Formula; Space group; Functional; Remark; Highest zone-center phonon frequency [cm⁻¹]
SrMgCd5; I-4m2; PBEsol; without LO-TO splitting; 263